Computed values

r2SCAN with HSE06 band edges run on 2H-SiC [P63mc], C vacancy, in the growth that favours it most finished: formation energy (charge +2, Fermi level at VBM) = 0.99 eV, formation energy (charge +1, Fermi level at VBM) = 2.65 eV, formation energy (charge 0, Fermi level at VBM) = 4.54 eV, formation energy (charge -1, Fermi level at VBM) = 7.20 eV, formation energy (charge -2, Fermi level at VBM) = 9.92 eV, formation energy (charge -3, Fermi level at VBM) = 14.08 eV